Computed values

With r²SCAN, we obtain for the Mn-N pair (Mn on Ir's site and interstitial N) in Ir (space group Fm-3m) (108-site supercell, 1.80 Å apart, sharing no host neighbours, N beside 3 Ir) (remark: the functionals find different magnetic states) a local magnetic moment on Mn of 3.04 Bohr magnetons and a local magnetic moment on N of 0.08 Bohr magnetons.
With optB86b-vdW on r2SCAN geometries, we obtain for a substitutional Mn impurity at the N site in CNTi2 (space group No. 141) (an ordered alloy) a local magnetic moment on Mn of 0 Bohr magnetons.
With RPBE on r2SCAN geometries, we obtain for Mn migration by the vacancy mechanism in Ti2AlN (space group P63/mmc) (on Al's site, paired with a vacancy of Al) a Mn magnetic moment in the lowest-energy configuration of 3.30 Bohr magnetons.
With RPBE on r2SCAN geometries, we obtain for vacancy-mediated Mn diffusion in CW2 (space group No. 162) (on W's site, paired with a vacancy of W) a μ(Mn) at the transition state of 2.16 Bohr magnetons.
Calculations on Mn on V's site in V2N (space group P-31m) with optB86b-vdW on r2SCAN geometries yield a local magnetic moment on Mn of 1.68 Bohr magnetons.
Calculations on a substitutional Mn impurity at the Si site in SiTi (space group No. 62) with optB86b-vdW on r2SCAN geometries yield a local magnetic moment on Mn of 1.20 Bohr magnetons.
Calculations on a substitutional Mn impurity at the Ti site in B2Ti (space group No. 191) with optB86b-vdW on r2SCAN geometries yield a local magnetic moment on Mn of 2.38 Bohr magnetons.